First-principles data

At the HSE06@PBE level, a two-dimensional structure of ZrMoTeO8 (No. 156) (2L) (remark: doubtful) shows an ionization potential of 10.41 eV. According to DFT (PBE), the (110) surface plane of W3Mo2 (No. 12) (d_slab = 4.2 Å) has a density of states within about 0.2 eV of the Fermi level of 1.024 states/eV per atom. At the DFT (PBE) level, the (11-20) surface plane of cobalt disilicide (No. 164) (d_slab = 5.6 Å) shows a surface energy of 1.39 J/m². At the PBE+D3(BJ) level, a sheet of MoReS4 (C2/m) (1 layer) shows a cleavage energy of 0.59 J/m². According to PBEsol+D3(BJ), a two-dimensional structure of Bi3SbSe2Te4 (No. 8) (1 layer thick) (remark: doubtful) has an electron affinity of 5.10 eV. At the revPBE level, Al3GaSb3As (No. 160) shows a mean electron mass of 0.12 electron masses. According to DFT-LDA, the (11-20) surface plane of SrInAl2Sb (No. 156) (d_slab = 6.8 Å) (remark: doubtful: it includes the strain energy of another functional's geometry) has a surface energy of 0.65 J/m². According to DFT (PBEsol), the (110) surface plane of K2RbCl3 (No. 139) (d_slab = 6.3 Å) has a computed band gap of 4.89 eV. At the MACE-MPA-0 (machine-learned potential) level, a substitutional Bi impurity at the Ti site (Bi_Ti) in TiHfCN (No. 123) (substitution level 1/8) shows a substitution energy of 7.59 eV. According to DFT (PBEsol), the (101) surface plane of Zr2Ga (No. 140) (d_slab = 8.4 Å) has a surface energy of 1.87 J/m². According to PET-OMat-S (machine-learned potential), Fe2CoNi (No. 63) has a volume of 11.4 Å³ per atom. At the AM05 level, a neutral S vacancy (V_S) (next to 2 Hf and 1 Ta) in HfZrTa2S8 (No. 10) (24-atom cell, chemical potentials of the pure elements) (remark: doubtful: it includes the strain energy of another functional's geometry) shows a defect formation energy of 3.78 eV. According to rSCAN, Sb4Se2STe3 (Cm) (remark: doubtful: it includes the strain energy of another functional's geometry) has an energy of formation of 0.07 eV per atom. According to DFT (PBE), HfNb3Al2C2 (No. 156) has a density of states within about 0.4 eV of the Fermi level of 0.360 states/eV per atom. According to DFT (PBE), the (001) surface plane of Ta2TiC3 (No. 71) (d_slab = 9.4 Å) has a surface energy of 3.63 J/m². According to HSE06 hybrid DFT, the (110) surface plane of CdZnTe2 (No. 122) (d_slab = 4.4 Å) has a computed band gap of 2.98 eV.